Computed values

crystal & symmetry & system & functional & result \\
\hline
Y3Se4 & R-3m & - & r²SCAN+rVV10 & elastic constant C33 47.53 GPa; elastic constant C44 11.44 GPa; Poisson's ratio (Hill average) 0.275 \\
AlCr2ZrC2 & P6_3/mmc & at the lattice parameters of TiCr2AlC2 & DFT-r2SCAN & elastic constant C33 356.8 GPa; elastic constant C44 175.3 GPa; Poisson's ratio (Hill average) 0.245; longitudinal speed of sound in a polycrystal 8.287 km/s; transverse speed of sound in a polycrystal 4.814 km/s; elastic Debye temperature 709.2 K \\
HfMo4SiN2 & P-6m2 & - & DFT-PBEsol & elastic constant C33 363.0 GPa; elastic constant C44 27.53 GPa; Poisson's ratio (Hill average) 0.429; longitudinal speed of sound in a polycrystal 5.215 km/s; transverse speed of sound in a polycrystal 1.841 km/s; elastic Debye temperature 261.8 K \\
CsRbLa2O4 & P-6m2 & - & optB88-vdW & elastic constant C33 110.5 GPa; elastic constant C44 21.47 GPa; Poisson's ratio (Hill average) 0.289; longitudinal speed of sound in a polycrystal 4.567 km/s; transverse speed of sound in a polycrystal 2.487 km/s; elastic Debye temperature 301.9 K \\